DFT results

Task: estimate the r2SCAN+rVV10 result for Mo 3-atom cluster on dimerized Si(100)-(2×1) carrying a single H on every dimer atom (lowest-energy motif found, surface reactions not excluded) (remark: it reacts with the surface, and a lower structure may well be missing).
Answer: smallest Mo-Mo separation within the cluster 2.37 Å, shortest distance to a surface H atom 1.72 Å, net Bader charge of the cluster 2.02 e, cluster net spin magnetic moment from Hirshfeld analysis 0.0 μB and binding energy of the cluster to the surface, relative to the free cluster in the same frozen geometry (positive if bound) 7.87 eV